First-principles data

| Formula | Space group | Method | Result |
|---|---|---|---|
| Ta2MoNbS8 | #47 | SevenNet-l3i5 (machine-learned potential) | frequency of the highest optical mode at Γ in the computed cell 416.9 cm-1 |
| Y4Sb2S3 | #187 | r²SCAN | frequency of the highest optical mode at Γ in the computed cell 346.2 cm-1 |
| ZrHfGe2O8 | #6 | MACE-MPA-0 (machine-learned potential) | frequency of the highest optical mode at Γ in the computed cell 932.9 cm-1; formation energy referenced to the Pmn21 phases of HfGeO4 and ZrGeO4 1.547 meV per atom |
| Sn3Ge3C2 | #160 | PET-MAD-S 1.6 (machine-learned potential) | frequency of the highest optical mode at Γ in the computed cell 885.4 cm-1 |
| Li8In4AlGaAs2 | C2/m | MACE-MPA-0 (machine-learned potential) | frequency of the highest optical mode at Γ in the computed cell 349.5 cm-1 |
| 3C-silicon carbide | #216 | GFN1-xTB (tight binding) | frequency of the highest optical mode at Γ in the computed cell 712.9 cm-1 |
| PaS2 | #225 | GGA-PBEsol | frequency of the highest optical mode at Γ in the computed cell 309.0 cm-1; maximum spin magnetic moment on a single atom 0.749 μB |
| LiNbO3-type lithium tantalate | - | MACE-MPA-0+D3(BJ) (machine-learned potential) | frequency of the highest optical mode at Γ in the computed cell 906.1 cm-1 |
| AlCu3 | #59 | PET-MAD-S 1.6 (machine-learned potential) | frequency of the highest optical mode at Γ in the computed cell 312.1 cm-1 |
| Co12IrPd3 | #187 | SevenNet-l3i5 (machine-learned potential) | frequency of the highest optical mode at Γ in the computed cell 324.4 cm-1; formation energy referenced to the P-6m2 phases of IrCo3 and PdCo3 21.08 meV per atom |
| K2Rb2SeS4 | #35 | MACE-MPA-0 (machine-learned potential) | frequency of the highest optical mode at Γ in the computed cell 294.6 cm-1; formation energy referenced to the P-43m phases of Rb4SeS4 and K4SeS4 2.957 meV per atom |
| Ca4SiI2Br2 | #111 | PET-OMAD-S (machine-learned potential) | frequency of the highest optical mode at Γ in the computed cell 242.5 cm-1 |
| Pb2SrCs3Cl9 | #164 | PET-OMAD-S (machine-learned potential) | frequency of the highest optical mode at Γ in the computed cell 264.0 cm-1 |
| Rb2Sn2Cl5Br | Cmmm | PET-OMat-S (machine-learned potential) | frequency of the highest optical mode at Γ in the computed cell 219.2 cm-1 |
| chalcopyrite magnesium germanium arsenide | - | GGA-PBE | frequency of the highest optical mode at Γ in the computed cell 280.8 cm-1 |
| BiCs3SbBr9 | #156 | SevenNet-l3i5 (machine-learned potential) | frequency of the highest optical mode at Γ in the computed cell 190.2 cm-1; formation energy referenced to the P-3m1 phases of Cs3Sb2Br9 and Cs3Bi2Br9 -0.138 meV per atom |